PBEsol on HSE06 geometries predicts that an As dangling bond (backed by three Ga) (charge -1; 0.7 Å into the GaAs from the interface; nearest its centre are As at 0.0 Å, Ga at 2.4 Å and Ga at 2.4 Å) in a stack of HfO2 on GaAs(110) (remark: atoms' shifts narrowly missed their lab check; one small model of the interface) has an initial-state As 3d binding energy shift due to the defect, for a single atom 0.0 Å from the defect centre of -0.86 eV, a mean initial-state Ga 2p core-level shift (CLS) in binding energy due to the defect for 2 atoms at 2.4 Å from its centre of -0.43 eV, an initial-state Ga 2p binding energy shift due to the defect, for a single atom 2.5 Å from the defect centre of -0.35 eV, an initial-state O 1s binding energy shift due to the defect, for a single atom 3.0 Å from the defect centre of -0.27 eV, an initial-state O 1s binding energy shift due to the defect, for a single atom 3.4 Å from the defect centre of -0.32 eV and an initial-state O 1s binding energy shift due to the defect, for a single atom 3.6 Å from the defect centre of -0.31 eV.